Simulation summary

Compound & Space group & System & Method & Remark & Result \\
\hline
CsCl-type MgY & - & uniaxial strain ∥ [110]: +1.6% & MEAM (force field) & - & strain energy 1.256 meV/atom; applied uniaxial stress (σ > 0 for tension) 0.946 GPa \\
3R-AgInO$_2$ & - & (0001) plane strained biaxially by +4.5% & vdW-DF-cx & - & strain energy 31.58 meV/atom; mean in-plane stress σ$_∥$ (positive = tensile) 6.946 GPa \\
griceite (LiF) & - & (111) plane strained biaxially by -1% & DFT (PBEsol) & - & strain energy 1.347 meV/atom; mean in-plane stress σ$_∥$ (positive = tensile) -1.839 GPa \\
zinc blende ZnSe & - & uniaxial strain ∥ [001]: -2.4% & DFT (PBE) & - & strain energy 1.704 meV/atom; applied uniaxial stress (σ > 0 for tension) -0.881 GPa \\
zinc blende AlAs & F-43m, cubic & (001) plane strained biaxially by -2.25% & MACE-MPA-0 (machine-learned potential) & - & strain energy 7.388 meV/atom; mean in-plane stress σ$_∥$ (positive = tensile) -2.251 GPa \\
fluorite-type SrCl$_2$ & Fm-3m, cubic & (110) plane strained biaxially by -0.5% & DFT (PBEsol) & - & strain energy 0.322 meV/atom; mean in-plane stress σ$_∥$ (positive = tensile) -0.290 GPa \\
rutile SnO2 & P42/mnm & -2.4% biaxial strain in the (001) plane, other dimensions held & PET-MAD-S 1.6 (machine-learned potential) & - & strain energy 19.73 meV/atom; mean in-plane stress σ$_∥$ (positive = tensile) -11.64 GPa \\
rhombohedral InGaN$_2$ & R3m, rhombohedral & uniaxial strain ∥ [0001]: +1% & PBE+D3 & - & strain energy 1.012 meV/atom; applied uniaxial stress (σ > 0 for tension) 2.613 GPa \\
hcp Zn & P6$_3$/mmc, hexagonal & uniaxial strain ∥ [11-20]: +3.6%, transverse dimensions constant & DFT (PBEsol) & doubtful: the k-mesh, or the interpolation on it, may be too coarse & strain energy 9.525 meV/atom; applied uniaxial stress (σ > 0 for tension) 5.627 GPa \\
white tin (Sn) & - & (001) plane strained biaxially by +1.6% & r2SCAN meta-GGA & doubtful & strain energy 3.388 meV/atom \\
cubic CdS & F-43m, cubic & uniaxial strain ∥ [111]: +1.2% & Stillinger-Weber (force field) & - & strain energy 1.233 meV/atom; applied uniaxial stress (σ > 0 for tension) 1.325 GPa \\
trigonal YScAlN$_3$ & P3m1, trigonal & (0001) plane strained biaxially by -2% & PW91 & - & strain energy 13.65 meV/atom; mean in-plane stress σ$_∥$ (positive = tensile) -9.622 GPa \\
α-BeSO$_4$ & - & (001) plane strained biaxially by +2% & DFT-LDA & - & strain energy 0.552 meV/atom; mean in-plane stress σ$_∥$ (positive = tensile) 0.850 GPa \\
SiC & P-6m2 & -1.5% biaxial strain in the (0001) plane, other dimensions held & rev-vdW-DF2 & - & strain energy 14.16 meV/atom; mean in-plane stress σ$_∥$ (positive = tensile) -11.18 GPa \\
trigonal Rb$_2$PtC$_2$ & P-3m1, trigonal & (0001) plane strained biaxially by +1.5% & DFT (PBEsol) & - & strain energy 1.788 meV/atom; mean in-plane stress σ$_∥$ (positive = tensile) 0.773 GPa \\
ceria (CeO2) & Fm-3m & -2% uniaxial strain along [111] & LAK & - & strain energy 2.478 meV/atom; applied uniaxial stress (σ > 0 for tension) -2.725 GPa \\
GaAlAs2 & P3m1 & +1.2% uniaxial strain along [0001] & PET-OMAD-S (machine-learned potential) & - & strain energy 1.347 meV/atom; applied uniaxial stress (σ > 0 for tension) 1.554 GPa \\
tetragonal InAlP$_2$ & P-4m2, tetragonal & (100) plane strained biaxially by +2.4% & PET-OMat-S (machine-learned potential) & - & strain energy 11.85 meV/atom; mean in-plane stress σ$_∥$ (positive = tensile) 3.311 GPa \\
OsO2 & P42/mnm & +2% biaxial strain in the (001) plane & PET-OMAD-S (machine-learned potential) & - & strain energy 10.15 meV/atom; mean in-plane stress σ$_∥$ (positive = tensile) 7.252 GPa \\
ringwoodite (Mg$_2$SiO$_4$) & - & uniaxial strain ∥ [001]: +0.8% & DFT (PBEsol) & - & strain energy 0.446 meV/atom; applied uniaxial stress (σ > 0 for tension) 2.113 GPa \\
cristobalite-type BAsO$_4$ & I-4, tetragonal & (001) plane strained biaxially by +1% & PBE+D3(BJ) & - & strain energy 0.301 meV/atom; mean in-plane stress σ$_∥$ (positive = tensile) 0.636 GPa \\
hexagonal diamond Si & - & (0001) plane strained biaxially by +1% & spline MEAM (force field) & - & strain energy 2.674 meV/atom; mean in-plane stress σ$_∥$ (positive = tensile) 2.183 GPa \\
tetragonal B$_2$NP & I-42d, tetragonal & (110) plane strained biaxially by +0.5% & SevenNet-0 (machine-learned potential) & - & strain energy 0.420 meV/atom; mean in-plane stress σ$_∥$ (positive = tensile) 1.590 GPa \\
Si2GeSn & Pmm2 & +2.25% biaxial strain in the (001) plane & r2SCAN meta-GGA & - & strain energy 9.490 meV/atom; mean in-plane stress σ$_∥$ (positive = tensile) 2.782 GPa \\
In2AlN3 & P-3m1 & +4.5% shear strain between [0001] and [11-20] & PBEsol+D3 & - & strain energy 8.542 meV/atom; τ 5.439 GPa \\
rhombohedral RbO$_3$Br & R3m, rhombohedral & +1% equibiaxial strain in (0001), other strain components zero & DFT (PBEsol) & - & strain energy 0.264 meV/atom; mean in-plane stress σ$_∥$ (positive = tensile) 0.540 GPa \\
beta-cristobalite SiO$_2$ & I-42d, tetragonal & (001) plane strained biaxially by -3% & r2SCAN meta-GGA & - & strain energy 4.320 meV/atom; mean in-plane stress σ$_∥$ (positive = tensile) -1.222 GPa \\
trigonal GaAlBAs$_3$ & P3m1, trigonal & +3% equibiaxial strain in (11-20), other strain components zero & DFT (PBEsol) & - & strain energy 21.75 meV/atom; mean in-plane stress σ$_∥$ (positive = tensile) 5.472 GPa \\
tetragonal PtS & - & uniaxial strain ∥ [001]: +1.5% & GFN1-xTB (tight binding) & doubtful: it relaxed to a cell whose proportions differ from the given one's by over 8% & strain energy 1.171 meV/atom; applied uniaxial stress (σ > 0 for tension) 1.265 GPa \\
loellingite FeAs$_2$ & - & uniaxial strain ∥ [100]: -3% & r2SCAN meta-GGA & - & strain energy 12.59 meV/atom; applied uniaxial stress (σ > 0 for tension) -8.897 GPa \\
rhombohedral Al$_4$C$_3$ & - & (0001) plane strained biaxially by -2.4% & DFT (PBEsol) & - & strain energy 19.20 meV/atom; mean in-plane stress σ$_∥$ (positive = tensile) -11.68 GPa \\
ScGaN2 & R-3m & +1% biaxial strain in the (0001) plane & rSCAN & - & strain energy 3.470 meV/atom; mean in-plane stress σ$_∥$ (positive = tensile) 5.346 GPa \\